## strontium thorium bromide SrThBr₆ (#51), Sr self-interstitial
r2SCAN+rVV10 with HSE06 band edges results
remark: further charges may be stable
transition level above valence band (+2/+1): 3.04 eV
transition level below conduction band (+2/+1): 0.77 eV

## β-gallium oxide (#12), defect pair of a Ti-for-Ga substitution and a S-for-O substitution
hybrid DFT (HSE06) results
remark: S_O–Ti_Ga(+5) may not be converged; S_O(+4) may not be converged; the host may rearrange around S_O(+4)
binding energy (positive if they attract) (S_O(+4) + Ti_Ga(+1) → S_O–Ti_Ga(+5)): -1.28 eV

## β-silver metavanadate (#8), O self-interstitial
hybrid DFT (HSE06) results
transition level above valence band (+1/0): 0.51 eV
transition level below conduction band (+1/0): 2.34 eV
transition level above valence band (0/-2): 1.98 eV
transition level below conduction band (0/-2): 0.87 eV

## magnesium titanium nitride Mg₄TiN₄ (#2), Li-for-Mg substitution, site 2i at 0.24 0.98 0.09, in the growth that favours it most
r2SCAN with HSE06 band edges results
remark: further charges may be stable
formation energy with Fermi level in mid gap: 1.04 eV

## CaAl₂S₄ (calcium thioaluminate) (#70), neutral missing S atom, site 32h at 0.0 0.34 0.5, S-rich
DFT (r2SCAN) results
defect formation energy: 3.45 eV

## CuCd₂(PO₄)₂ (#2), (001) facet, O-terminated, with O and Cd beneath, from the bulk band edges
DFT (r2SCAN) results
electron affinity: 4.72 eV

## barium calcium manganese telluride BaCaMnTe₃ (#63), (130) facet, Mn-terminated, with Ba beneath, from the bulk band edges
hybrid DFT (HSE06) results
ionization potential: 4.68 eV

## perovskite Ti₃AlC, dilute Sn dopant
DFT (r2SCAN) results
remark: it replaces Al
heat of solution at saturation: 0.20 eV
change of volume: 3.0 Å³ per solute atom
strongest binding with a neighbouring vacancy: 0.30 eV

## InBF₄ (indium(I) tetrafluoroborate) (#62), neutral missing F atom, site 4c at 0.19 0.25 0.56, F-rich
DFT (r2SCAN) results
defect formation energy: 6.10 eV

## Remeika phase Sr₃Ir₄Sn₁₃, neutral missing Sr atom, Sr-rich
DFT (r2SCAN) results
remark: Another defect let the crystal relax to a form that is 3 meV per atom lower, so the crystal may be unstable, though in a metal so small a gain may come from the sampling of k-points
defect formation energy: 3.02 eV

## calcium aluminum phosphide Ca₅Al₂P₆ (#55), missing Ca atom, site 4g at 0.18 0.51 0, in the growth that favours it most
r2SCAN with HSE06 band edges results
remark: further charges may be stable
formation energy with Fermi level in mid gap: 1.56 eV

## Ti₃.₇₅Zr₁.₂₅Ge₃ (#193), random solid solution
DFT (r2SCAN) results
mixing energy: 30.7 meV/atom
interaction parameter: 0.262 eV per shared site
density: 6.23 g/cm³
volume above Vegard's law: 0.7 %